First-principles data

* K3NaAu2As2 [P21/m]: r2SCAN ε_inf 7.49